First-principles data

gas-phase CH<sub>3</sub>OH activation by Ir(acac)(cod) leading to the oxidative addition product IrH(CH<sub>3</sub>O)(acac)(cod), acac: acetylacetonate, cod: 1,5-cyclooctadiene by r2SCAN-D4//ωB97X-D3(BJ) (remark: the same calculation in ωB97M-V missed its lab check on activation energies) → ΔH‡(298 K) relative to separated reactants on the singlet surface 103.8 kJ/mol
gas-phase oxidative addition Rh(MeCp) + CH3CH2I → Rh(C2H5)(MeCp)I by ωB97M-V//ωB97X-D3(BJ) (remark: this method missed its lab check on activation energies; backside and radical paths weren't searched) → Δ‡H at 298 K (triplet PES, referenced to separated reactants) -45.7 kJ/mol
gas-phase reaction MoOCl<sub>4</sub> + CH<sub>3</sub>SH → MoO(CH<sub>3</sub>S)Cl<sub>3</sub> + HCl by r2SCAN-D4//ωB97X-D3(BJ) (remark: the same calculation in ωB97M-V missed its lab check on activation energies) → ΔH‡(298 K) relative to separated reactants on the singlet surface -0.4 kJ/mol
gas-phase reaction WO(OH)2Cl2 + H2O → WO(OH)3Cl + HCl by r2SCAN-D4//ωB97X-D3(BJ) (remark: the same calculation in ωB97M-V missed its lab check on activation energies; the saddle lies below the separated products) → ΔH‡(298 K) relative to separated reactants on the singlet surface -10.2 kJ/mol
gas-phase protolytic ligand exchange between AlH(CH<sub>3</sub>)<sub>2</sub> and CH<sub>3</sub>CH(CH<sub>3</sub>)OH forming Al(CH<sub>3</sub>CH(CH<sub>3</sub>)O)(CH<sub>3</sub>)<sub>2</sub> and H<sub>2</sub> by CCSD(T)//ωB97X-D3(BJ) (remark: the same calculation in ωB97M-V missed its lab check on activation energies) → ΔH‡(298 K) relative to separated reactants on the singlet surface -35.4 kJ/mol
gas-phase reaction of Rh(hfac)(CO)<sub>2</sub> with HCOOH giving Rh(HCOO)(CO)<sub>2</sub> and hexafluoroacetylacetone (enol form), Hhfac: hexafluoroacetylacetone (enol), hfac: hexafluoroacetylacetonate by PBE0-D3(BJ)//ωB97X-D3(BJ) (remark: the same calculation in ωB97M-V missed its lab check on activation energies; the saddle lies below the separated products; part of the path wasn't followed, so the barrier may be higher) → ΔH‡(298 K) relative to separated reactants on the singlet surface 14.0 kJ/mol
gas-phase protolysis SiH(N(CH3)2)(NH2)2 + NH3 → Si(N(CH3)2)(NH2)3 + H2 by r2SCAN-D4//ωB97X-D3(BJ) (remark: the same calculation in ωB97M-V missed its lab check on activation energies) → ΔH‡(298 K) relative to separated reactants on the singlet surface 126.5 kJ/mol
gas-phase abstraction W((CH3)3CN)2(N(CH3)2)2 + CH3 → W(CH3C(CH2)(CH3)N)((CH3)3CN)(N(CH3)2)2 + CH4 by r2SCAN-D4//ωB97X-D3(BJ) (remark: the same calculation in ωB97M-V missed its lab check on activation energies) → doublet TS enthalpy relative to isolated reactants (T = 298 K) 34.7 kJ/mol
ligand redistribution SiHCl<sub>3</sub>(g) + In(CH<sub>3</sub>)<sub>3</sub>(g) → SiHCl<sub>2</sub>CH<sub>3</sub>(g) + In(CH<sub>3</sub>)<sub>2</sub>Cl(g) by r2SCAN-D4//ωB97X-D3(BJ) (remark: not checked against measurements) → ΔH‡(298 K) relative to separated reactants on the singlet surface 68.3 kJ/mol
gas-phase reaction SiClI(CH<sub>3</sub>)<sub>2</sub> + HI → SiClI<sub>2</sub>CH<sub>3</sub> + CH<sub>4</sub> by PW6B95-D3(BJ)//ωB97X-D3(BJ) (remark: the same calculation in ωB97M-V missed its lab check on activation energies) → ΔH‡(298 K) relative to separated reactants on the singlet surface 172.4 kJ/mol
ligand exchange between ReCl<sub>5</sub> and SiH<sub>3</sub>N(CH<sub>3</sub>)<sub>2</sub> to give Re(N(CH<sub>3</sub>)<sub>2</sub>)Cl<sub>4</sub> and SiH<sub>3</sub>Cl in the gas phase by PBE0-D3(BJ)//ωB97X-D3(BJ) (remark: not checked against measurements; strong spin-orbit coupling is left out) → Δ‡H at 298 K (triplet PES, referenced to separated reactants) -10.3 kJ/mol
gas-phase reaction GeCl<sub>4</sub> + H<sub>2</sub>O<sub>2</sub> → GeCl<sub>3</sub>OOH + HCl by PBE0-D3(BJ)//ωB97X-D3(BJ) (remark: the same calculation in ωB97M-V missed its lab check on activation energies) → ΔH‡(298 K) relative to separated reactants on the singlet surface 86.1 kJ/mol
the gas-phase silylation InF3 + Si2Cl6 → In(SiCl3)F2 + SiCl3F by PW6B95-D3(BJ)//ωB97X-D3(BJ) (remark: not checked against measurements) → ΔH‡(298 K) relative to separated reactants on the singlet surface 7.2 kJ/mol
gas-phase reaction WBr3I2 + HI → WBr2I3 + HBr by ωB97M-V//ωB97X-D3(BJ) (remark: this method missed its lab check on activation energies; strong spin-orbit coupling is left out) → doublet TS enthalpy relative to isolated reactants (T = 298 K) 25.9 kJ/mol
gas-phase protonolysis SiF<sub>2</sub>(CH<sub>3</sub>)(N(CH<sub>3</sub>)<sub>2</sub>) + HF → SiF<sub>3</sub>N(CH<sub>3</sub>)<sub>2</sub> + CH<sub>4</sub> by r2SCAN-D4//ωB97X-D3(BJ) (remark: the same calculation in ωB97M-V missed its lab check on activation energies) → ΔH‡(298 K) relative to separated reactants on the singlet surface 106.7 kJ/mol
Ga(C<sub>2</sub>H<sub>4</sub>)(C<sub>2</sub>H<sub>5</sub>)<sub>2</sub> + CH<sub>4</sub> abstraction channel of the gas-phase Ga(C<sub>2</sub>H<sub>5</sub>)<sub>3</sub> + CH<sub>3</sub> reaction by ωB97M-V//ωB97X-D3(BJ) (remark: this method missed its lab check on activation energies) → doublet TS enthalpy relative to isolated reactants (T = 298 K) 43.6 kJ/mol
gas-phase reaction Ir(Me-amd)(CO)<sub>2</sub> + H → Ir(CH<sub>3</sub>NC(CH<sub>2</sub>)NCH<sub>3</sub>)(CO)<sub>2</sub> + H<sub>2</sub>, Me-amd: N,N'-dimethylacetamidinate by PW6B95-D3(BJ)//ωB97X-D3(BJ) (remark: the same calculation in ωB97M-V missed its lab check on activation energies) → doublet TS enthalpy relative to isolated reactants (T = 298 K) 22.1 kJ/mol
ligand redistribution WH<sub>2</sub>Br<sub>3</sub>(g) + AlH<sub>3</sub>(g) → WH<sub>3</sub>Br<sub>2</sub>(g) + AlH<sub>2</sub>Br(g) by PW6B95-D3(BJ)//ωB97X-D3(BJ) (remark: not checked against measurements; the saddle lies below the separated products; strong spin-orbit coupling is left out) → doublet TS enthalpy relative to isolated reactants (T = 298 K) -113.1 kJ/mol
gas-phase reaction NbHCl<sub>4</sub> + H<sub>2</sub> → NbH<sub>2</sub>Cl<sub>3</sub> + HCl by r2SCAN-D4//ωB97X-D3(BJ) (remark: the same calculation in ωB97M-V missed its lab check on activation energies; the saddle lies below the separated products) → ΔH‡(298 K) relative to separated reactants on the singlet surface 122.8 kJ/mol
the gas-phase protolysis VCl4 + (CH3)3CNH2 → V((CH3)3CNH)Cl3 + HCl by PBE0-D3(BJ)//ωB97X-D3(BJ) (remark: the same calculation in ωB97M-V missed its lab check on activation energies) → doublet TS enthalpy relative to isolated reactants (T = 298 K) 24.3 kJ/mol
gas-phase abstraction Rh(C2H4)2(acac) + F → Rh(CH3C(O)CHC(CH2)O)(C2H4)2 + HF, acac: acetylacetonate by ωB97M-V//ωB97X-D3(BJ) (remark: this method missed its lab check on activation energies) → doublet TS enthalpy relative to isolated reactants (T = 298 K) -124.4 kJ/mol
gas-phase addition MoOCl4 + SiH3N(CH3)2 → Mo(N(CH3)2)(SiH3O)Cl4 by ωB97M-V//ωB97X-D3(BJ) (remark: not checked against measurements) → ΔH‡(298 K) relative to separated reactants on the singlet surface 73.1 kJ/mol
gas-phase oxidative addition of N<sub>2</sub>H<sub>4</sub> to the Rh amidinate Rh(Me-amd)(CO)<sub>2</sub> to give Rh(Me-amd)(NH<sub>2</sub>)<sub>2</sub>(CO)<sub>2</sub>, Me-amd: N,N'-dimethylacetamidinate by PBE0-D3(BJ)//ωB97X-D3(BJ) (remark: the same calculation in ωB97M-V missed its lab check on activation energies; spin-contaminated) → ΔH‡(298 K) relative to separated reactants on the singlet surface 197.3 kJ/mol
the gas-phase abstraction Rh(Me-amd)(CO)2 + F → Rh(CH3NC(CH3)NCH2)(CO)2 + HF, Me-amd: N,N'-dimethylacetamidinate by ωB97M-V//ωB97X-D3(BJ) (remark: this method missed its lab check on activation energies; a lower saddle may exist) → doublet TS enthalpy relative to isolated reactants (T = 298 K) -121.6 kJ/mol